r2SCAN+rVV10 gives the P21/c monoclinic phase of HfO2 with Ce dopants occupying 3.12% of cation sites (zero external stress, random alloy modelled by one Hf31CeO64 SQS) a mean BEC of Ce of 5.44 e, a mean BEC of Hf of 5.15 e and a mean BEC of O of -2.58 e.

r2SCAN+rVV10//rev-vdW-DF2 predicts that hydrogen transfer from cyclo[CH(SiH2)CHCHCHCH]* to the Sc/Si-terminated ScSi(010) surface (forming cyclo[CH(SiH)CHCHCHCH]* + H*, axes c < a < b) (remark: the same calculation in rev-vdW-DF2 missed its lab check; the program warned about an electronic state) has an activation energy from the adsorbed reactant of 0.72 eV.

r²SCAN predicts that Ni grain-boundary diffusion in fcc Al along the Σ5 (310)[001] symmetric tilt boundary (remark: this method missed its lab check) has an excess energy of Ni on a substitutional site over the most favorable Ni configuration there of 0.40 eV, a relative stability of the Ni_Al–V_Al pair (energy above the most stable Ni state there) of 0.72 eV and an energy of the Ni interstitial/interstitialcy relative to the lowest-energy Ni configuration there of 0.00 eV.

r2SCAN+rVV10 predicts that W_2 adsorbed on Si(100)-(2×1) with every dimer terminated as NH2–Si–Si–H and all NH2 ends on the same side of the row (best structure found, including reacted configurations) (remark: this method missed its lab check; may include a change of the surface itself; an atom lies within the surface; it reacts with the surface, and a lower structure may well be missing) has a per-atom energy with the bulk metal as zero of 3.10 eV and an E_b = (E_slab + n E_atom − E_cluster/slab)/n of 5.26 eV.

HSE06 on r2SCAN geometries gives an O atom (bonded to 1 In, 1 Ga and 1 Zn; 3.10 Å from the defect) at an O vacancy (charge 0; the missing O was bonded to 1 In, 1 Ga and 2 Zn; nearest metals Zn at 1.5 Å, Ga at 1.7 Å, In at 1.9 Å, Zn at 2.6 Å and Zn at 3.6 Å) in amorphous oxide with a metal composition of In:Ga:Zn = 2:1:2 (remark: such values missed their lab check; a learned potential made the glass) a ¹⁷O quadrupolar coupling constant C_Q of 4.01 MHz.

rev-vdW-DF2 gives Me2AlCl on bare Ti(0001) (molecularly adsorbed at 0.84 per nm²) (remark: the program warned about an electronic state; at best metastable, as a reacted form is lower in r2SCAN+rVV10) a shortest adsorbate–surface Al–Ti distance of 2.67 angstrom.

ωB97M-V/SMD//B3LYP-D4 with 12 explicit outer waters gives [Ni(C2H3N3)(H2O)5]2+ in water (octahedral, triplet, ligand bound by 1 ring N, protonated at ring N; ligand, in any protonation state: 1,2,3-triazole) an intrinsic atomic orbital charge summed over the explicit outer waters of 0.42 e.

transition-state theory on r2SCAN+rVV10 (no better than guessing on published processes) predicts that the initial uptake of MoCl5 after the inhibitor trimethoxy(propyl)silane (100 Pa; a full layer wherever it stays) on Si(100)-(2×1), with one H on each dimer atom versus amorphous SiO2 with 4.1 OH per nm² (precursor at 10 Pa) (remark: this method missed its lab check on sticking probabilities; first steps on ideal surfaces, not a film's selectivity; one patch of a glass that a learned potential made; the slab has a lower form; this approach missed its lab check on selectivity; uptake on SiO2 may be too low) has a log10 of the ratio of the uptake rate on H-terminated Si to that on SiO2 at 250 °C of -3.8, a log10 of the ratio of the uptake rate on H-terminated Si to that on SiO2 at 400 °C of -2.9 and a log10 of the ratio of the uptake rate on H-terminated Si to that on SiO2 at 550 °C of -2.3.

ωB97M-V//r2SCAN+rVV10 predicts that (3-dimethylaminopropyl)dimethylindium adsorbed on hydroxylated β-Ga2O3(010), with 5.8 terminal OH and 5.8 bridging OH per nm² (molecularly adsorbed at 0.73 per nm²) (remark: not checked against measurements; partly dissociated, with a bond stretched by over 18%; a bond of the surface opens) has an E_slab+ads − E_slab − E_ads,free of -1.60 eV.

scalar-relativistic r2SCAN predicts that a neutral Ag atom interacting with a neutral Lu atom in vacuum (lowest state found, positive when the dipole vector (− to +) points toward Lu) has a dipole moment at R = 0.9 Å of 4.56 D, a dipole moment at R = 1 Å of 4.62 D, a dipole moment at R = 1.1 Å of 4.64 D, a dipole moment at R = 1.2 Å of 4.55 D, a dipole moment at R = 1.3 Å of 4.41 D and a dipole moment at R = 1.4 Å of 2.37 D.

HSE06 on r2SCAN geometries predicts that the metal atom (of those within 4 Å) whose 1s level changes most at interstitial H (charge +1) in amorphous In-Ga-Zn oxide (In:Ga:Zn = 3:1:1) (remark: such values missed their lab check, which had only other elements; a learned potential made the glass; some sites include a lasting rearrangement of the glass) has a 11-site mean of the magnitude of C_Q = eQV_zz/h for In-115 where the atom in question is In of 250 MHz, a smallest absolute ¹¹⁵In quadrupole coupling constant C_Q among 11 sites where the atom is In of 161 MHz, a ¹¹⁵In C_Q magnitude (max. of 11 In sites) of 330 MHz, a standard deviation (1σ) of the magnitude of the ¹¹⁵In quadrupolar coupling constant C_Q over 11 In sites of 68 MHz, an average absolute ¹¹⁵In quadrupole coupling constant C_Q for the 4 sites where In is bonded to 5 O of 254 MHz and an average absolute ¹¹⁵In quadrupole coupling constant C_Q for the 6 sites where In is bonded to 6 O of 235 MHz.

r2SCAN+rVV10 gives atomic F adsorbed on fluorinated α-Al2O3(0001), with 5.1 terminal F and 5.1 bridging F per nm² (surface coverage 0.73 /nm²) (remark: not checked against measurements; a bond of the surface opens) an E_slab+ads − E_slab − E_ads,free of -1.39 eV and an adsorption energy referenced to half a gas-phase F2 molecule of -0.52 eV.